Simulation summary

When an O atom (neighbours In at 2.07 Å (which has 5 O), In at 2.16 Å (5 O), In at 2.17 Å (5 O), In at 2.30 Å (5 O)) in amorphous In-Ga-Zn oxide (In:Ga:Zn = 3:2:1) (defect-free, quenched sample 6, 1 eV broadening, energy scale calibrated to ZnO's measured peak) is calculated with r2SCAN with a full core hole (remark: not checked against measurements; a learned potential made the glass), the O K-edge σ_abs at peak 1 of 2 is 1.20 Mb and the cross section at the 2nd of 2 maxima in the O K-edge NEXAFS is 0.93 Mb.
When NH2 adsorbed on Ru(10-15) precovered with 1.8 (EtCp) per nm² (1.69 nm² cell) is calculated with r2SCAN+rVV10//rev-vdW-DF2 (remark: the same calculation in rev-vdW-DF2 missed its lab check on clean surfaces), the formation energy with NH3(g) and H2(g) as reference states is -1.23 eV.
When vacancy-mediated migration of Sb in ScAl (Pm-3m, No. 221) (occupying the Sc lattice site, associated with a missing Sc atom) is calculated with optB86b-vdW on r2SCAN geometries (remark: not checked against measurements; the whole cell distorts, so it may depend on the cell's size; an upper bound; activation energies built on it missed their lab check), the barrier to long-range 3D migration is 1.39 eV and the maximum saddle-point energy of the dopant-moving jumps, with the lowest dopant–vacancy pair as zero is 1.19 eV.
When an Au substitutional in α-Ge (at the measured lattice, charge 0, spin 1/2, about Cs symmetry, nucleus: Ge with 4 Ge at 2.45 to 2.49 Å, 4.55 Å from the atom with the most spin, mean of 2 alike) is calculated with PBEsol on HSE06 geometries (remark: sensitive to the k-mesh), the Voronoi spin population of the atom is 0.014 electrons.
When the N-N pair (N(O)–N(O)) in InGaZnO4 (P2/m, No. 10) (Ga and Zn ordered in rows, charge -1, spin 1/2, on the O site with 2 Ga and 2 Zn at a mean 2.03 Å and the O site with 2 Ga and 2 Zn at a mean 2.03 Å, about C1 symmetry, nucleus: O with 1 Ga at 1.84 Å and 2 Zn at 1.92 to 2.02 Å, 2.83 Å from the atom with the most spin) is calculated with HSE06 (remark: the sign means little, as η is near 1), the ¹⁷O quadrupolar coupling constant C_Q is 3.76 MHz and the EFG asymmetry parameter η is 0.91.
We ran PBEsol on r2SCAN geometries on an extra Zn atom in amorphous WSi2 (relaxed from the largest voids, mean over sites) (remark: the same calculation in r2SCAN missed its lab check; a learned potential made the glass; some hops end in hardly any well; the glass settled further at some sites; other atoms move most in some hops; single hops understate the barrier to diffusion) and found that its E_m of the easiest single hop is 0.96 eV and its solution energy at the easiest hop's saddle against bulk Zn is 1.10 eV.
We ran HSE06 on r2SCAN geometries on a Zn atom (with a share of the trapped electrons; neighbours O at 2.06, 2.16, 2.21, 2.22 and 2.41 Å; nearest metal Ga at 2.56 Å; 5.58 Å from the defect) at interstitial H (charge -1; as a hydroxyl; nearest metals Ga at 2.4 Å, Ga at 2.6 Å, Zn at 2.7 Å, Ga at 2.8 Å and In at 3.0 Å) in amorphous In-Ga-Zn oxide (In:Ga:Zn = 1:4:1) (remark: such values missed their lab check; a learned potential made the glass; it may ionize in a larger cell; metals trap two of the electrons, and in HSE06 such forms are almost never as stable as charge +1) and found that its ⁶⁷Zn quadrupole coupling constant (C_Q) is -9.3 MHz and its EFG asymmetry parameter η is 0.74.
We ran r2SCAN on the He interstitial in CoSi (P213, No. 198) (He at its preferred site, with 2 Co and 1 Si in its coordination shell) and found that its minimum He-Co distance is 1.64 Å, its minimum He-Si distance is 1.90 Å and its shortest distance from He to any Si site of the undistorted host lattice is 1.37 Å.
We ran HSE06 on a vacancy of Ti in rutile TiO2 (P42/mnm) (net spin 2 μB at charge 0 and 1 μB at charge -1) (remark: one charge is never the lowest (negative U); one vibration describes it poorly; depends on the cell's size; such values missed their lab check) and found that its effective phonon energy ħΩ in charge state 0, along the 0/-1 configuration coordinate is 19 meV, its Huang–Rhys factor on the q = -1 potential energy surface, starting from the q = 0 structure is 55 and its effective phonon energy ħΩ in charge state -1, along the 0/-1 configuration coordinate is 28 meV.
When iPrOH adsorbed on a free monolayer of WS2 (coverage 0.72 per nm², intact) is calculated with r2SCAN+rVV10, the Q_Bader(adsorbate), net is 0.00 e and the VL shift upon adsorption is -0.04 eV.
We ran r2SCAN ΔSCF on an O atom (of a hydroxyl; neighbours In at 2.23 Å (which has 6 O), In at 2.26 Å (5 O); H at 0.971 Å; 0.97 Å from the defect) at interstitial H (charge +1; as a hydroxyl; nearest metals In at 2.6 Å, In at 2.6 Å, In at 2.8 Å, Ga at 2.8 Å and Ga at 3.0 Å) in amorphous In-Ga oxide (In:Ga = 2:1) (remark: a learned potential made the glass; without the cell's charged background, about 0.2 eV higher per unit of positive charge) and found that its O 1s core-level shift (CLS) from the mean O binding energy in the pristine film is 1.23 eV.
We ran r2SCAN with semicore states on an O atom (bonded to 3 Ga at 1.82 to 1.89 Å) in amorphous Ga-Zn-O with Ga:Zn = 5:1 (pristine, quenched model 3) (remark: such values missed their lab check; a learned potential made the glass) and found that its C_Q (e²qQ/h) of ¹⁷O is 4.02 MHz.